VSc2AsO8 (I-4) / r2SCAN / volume: 10.4 Å3/atom
SnPdS (Pca21) / r2SCAN / formation energy per atom: -0.55 eV atom⁻¹